Computed values

1. zinc-blende gallium arsenide, Be_{Ga} defect, defect with full tetrahedral symmetry, q = -1: DFT (r2SCAN) mean distance from Be to 4 As neighbours (for the defect's Be, 64-site cell, one k-point) 2.297 Å, net spin moment 0 μB